Within optB86b-vdW on r²SCAN geometries, indium diffusion by exchange with a vacancy in cubic Ni3Si (#221) (starting from In on Ni's site and a vacancy of Ni, whose lowest pair has In moved to Si's site) (remark: not checked against measurements; an upper bound; activation energies built on it missed their lab check) is found to have a migration barrier in all three dimensions of 1.21 eV and an E_saddle,max (solute hops) − E_min (solute–vacancy pair) of 0.39 eV.